According to r2SCAN, TlIO4 in I41/a has a hole mass (in the ab plane) of 3.7 m_e and a hole mass (along c) of 4.1 m_e.
At the r2SCAN+rVV10 level, Ag4IBrCl2 in I-4 shows a hole mass (in the ab plane) of 1.5 m_e and a hole mass (along c) of 1.3 m_e.
According to r2SCAN, Sr2As2S5 in Pca21 has a hole mass (along a) of 0.63 m_e, a hole mass (along c) of 1.1 m_e and a hole mass (along b) of 1.7 m_e.
At the r2SCAN level, NaCmMo2O8 in I-4 shows a hole mass (in the ab plane) of 12 m_e and a hole mass (along c) of 43 m_e.
According to r2SCAN+rVV10, La5C2Br9 in Pnma has a hole mass (along c) of 2.0 m_e, a hole mass (along a) of 2.4 m_e and a hole mass (along b) of 4.1 m_e.
At the r2SCAN level, Na2Cu(SO4)2·6H2O in P21/c shows a hole mass (along b) of 50 m_e.
According to r2SCAN, CoGa2Se4 in I-4 has a hole mass (in the ab plane) of 1.5 m_e and a hole mass (along c) of 1.2 m_e.
At the r2SCAN level, Mg3WN4 in Pmn21 shows a hole mass (along c) of 1.7 m_e, a hole mass (along a) of 2.4 m_e and a hole mass (along b) of 2.9 m_e.
According to r2SCAN, MgCdSnF6 in P312 has a hole mass (in the ab plane) of 1.4 m_e and a hole mass (along c) of 1.4 m_e.
At the r2SCAN+U level, Ba2Fe(BO3)2 in P-1 shows a hole mass (along [110]) of 3.5 m_e and a hole mass (at 3° from [011]) of 16 m_e.
According to r2SCAN+U, vanadium dioxide in P21/c has a hole mass (at 19° from c) of 2.1 m_e, a hole mass (along b) of 2.6 m_e and a hole mass (at 19° from the normal to the bc plane) of 2.8 m_e.
According to r2SCAN+rVV10, C6H4BaN2O5 in P-1 has a hole mass (at 14° from a) of 2.4 m_e and a hole mass (at 16° from the normal to the ac plane) of 4.8 m_e.
According to r2SCAN+rVV10, AgBS2 in C2/c has a hole mass (at 12° from a) of 0.50 m_e, a hole mass (at 12° from the normal to the ab plane) of 0.60 m_e and a hole mass (along b) of 1.6 m_e.
At the r2SCAN+rVV10 level, RbPdPSe4 in I4/mcm shows a hole mass (in the ab plane) of 2.6 m_e and a hole mass (along c) of 1.3 m_e.
According to r2SCAN, SrSnSi3O9 in P-6c2 has a hole mass (in the ab plane) of 6.9 m_e and a hole mass (along c) of 1.8 m_e.
According to r2SCAN+rVV10, C14H22N8O12 in P-1 has a hole mass (at 4° from b) of 20 m_e.
At the r2SCAN level, Cu2Se in P43212 shows a hole mass (in the ab plane) of 1.2 m_e and a hole mass (along c) of 1.4 m_e. In experiments on Cu2Se (phase not stated), the hole mass is 0.5 m_e (300 K). In experiments on Cu2Se (α, Fm-3m), the hole mass is 0.5 m_e.
According to r2SCAN+rVV10, K3H2Cl in P-3m1 has a hole mass (in the ab plane) of 5.8 m_e.
At the r2SCAN level, Sr2P4O12·6H2O in P-1 shows a hole mass (at 14° from [1−10]) of 6.5 m_e, a hole mass (at 5° from c) of 9.9 m_e and a hole mass (at 22° from [110]) of 29 m_e.
At the r2SCAN+rVV10 level, Na3Pm2YSe6 in C2/m shows a hole mass (along a) of 0.92 m_e, a hole mass (along b) of 0.93 m_e and a hole mass (normal to the ab plane) of 1.2 m_e.
According to r2SCAN, Rb2K5Au3O2 in I4/mmm has a hole mass (in the ab plane) of 1.6 m_e.
According to r2SCAN, erbium sesquisulfide in Pnma has a hole mass (along c) of 0.43 m_e, a hole mass (along a) of 0.86 m_e and a hole mass (along b) of 1.8 m_e.
At the r2SCAN level, LaTaPt2Sn2 in Pmn21 shows a hole mass (along c) of 0.47 m_e, a hole mass (along a) of 1.2 m_e and a hole mass (along b) of 2.8 m_e.
At the r2SCAN level, CaAgInF6 in P42nm shows a hole mass (in the ab plane) of 3.4 m_e.